crystal	space group	system	method	remark	result
Mg3Cd2ZnSe6	P-4m2	-	PET-MAD-S 1.6 (machine-learned potential)	-	elastic constant C44 26.49 GPa; Poisson's ratio (Hill average) 0.330; longitudinal speed of sound in a polycrystal 4.141 km/s; transverse speed of sound in a polycrystal 2.087 km/s; elastic Debye temperature 233.8 K
Ti2N2Te	P-3m1	-	r2SCAN+D3(BJ)	-	density of states within about 0.2 eV of the Fermi level 0.276 states/eV per atom
Ti3Co3GeSi2	P-6	-	SevenNet-0 (machine-learned potential)	-	energy of formation -0.78 eV/atom
ordered CrSb0.25P1.75	P1	at 5 GPa	DFT-HSE06	-	theoretical band gap 0.00 eV
La8P4Se2S	C2/m	-	SCAN+rVV10	-	density of states within about 0.4 eV of the Fermi level 0.534 states/eV per atom
In2ScAlO6	C2/m	-	SevenNet-0+D3(BJ) (machine-learned potential)	-	energy of formation -2.43 eV/atom
PF3	Ama2	-0.75% biaxial strain in the (100) plane	HSE06+D3	-	longest distance from P to its first shell of neighbours 1.578 Å; strain normal to the (100) plane 0.273 %
Ti7As	I4/mmm	-	GFN1-xTB (tight binding)	-	volume 17.4 Å³/atom
TaV2Ni6Cd3	Cmmm	-	r2SCAN+rVV10	-	volume 13.4 Å³/atom
Sr3NiNb2O9	P-3m1	-	MACE-MPA-0 (machine-learned potential)	-	bulk modulus 140 GPa
FeSbO4	I41md	+1.2% biaxial strain in the (001) plane	HSE03	doubtful: the result may have an error that comes from the set-up or the analysis	largest spin moment on one atom 4.166 μB
Tl2PbZn2S4	C2/m	on the lattice of Cs2PbZn2S4	DFT-HSE06	-	mean distance to the nearest neighbour 2.595 Å; mean distance from the Tl site to its 14 nearest neighbours 3.750 Å
ordered Ga0.2Al0.8As0.8Sb0.2	Imm2	-	DFT-HSE06	-	volume 24.0 Å³/atom
HfSn3O8	Cmmm	-1.5% biaxial strain in the (100) plane	MACE-MPA-0+D3(BJ) (machine-learned potential)	-	energy relative to the unstrained cell 8.395 meV/atom; mean in-plane stress, positive in tension -7.484 GPa
C4H8N2O2Se	P-1	+1.5% uniaxial strain along [010]	r2SCAN+rVV10	doubtful	mean electron mass 3.82 m_e
YAuO2	P63/mmc	-0.5% biaxial strain in the (0001) plane	CHGNet 0.3.0+D3(BJ) (machine-learned potential)	-	volume 16.3 Å³/atom
CaMgGa4	P6/mmm	-	PET-OMAD-S (machine-learned potential)	-	lowest optical phonon at the zone centre (negative if imaginary) 62.17 cm⁻¹
C18H14O2Se2	P-1	-	evGW0@r2SCAN	-	theoretical band gap 2.10 eV
2H-VTe2	P63/mmc	-	rVV10	-	density of states within about 0.2 eV of the Fermi level 0.332 states/eV per atom; spin polarisation near the Fermi level -41.85 %; shear modulus (Hill average) 18.60 GPa; Young's modulus (Hill average) 47.33 GPa; largest spin moment on one atom 1.010 μB; energy relative to the octahedral (1T) structure 8.94 meV/atom
PbZn2SnTe4	Pmmm	-	DFT-r2SCAN	-	density 6.981 g/cm³; mean distance to the nearest neighbour 3.044 Å; lattice constant a 4.320 Å; lattice constant b 6.119 Å; lattice constant c 8.701 Å; mean distance from the Te site to its 6 nearest neighbours 3.064 Å
FeNbO3	R-3	-	DFT-PBEsol	-	volume 10.8 Å³/atom
CmO2	Fm-3m	-1% biaxial strain in the (111) plane	DFT-PBEsol	-	largest spin moment on one atom 6.033 μB; energy relative to the unstrained cell 1.823 meV/atom; mean in-plane stress, positive in tension -2.233 GPa
Ga2F3	C2/m	at 8 GPa	DFT-PBEsol	-	theoretical band gap 1.70 eV
Co2Sn3	C2/m	-	BEEF-vdW	-	density of states within about 0.4 eV of the Fermi level 0.662 states/eV per atom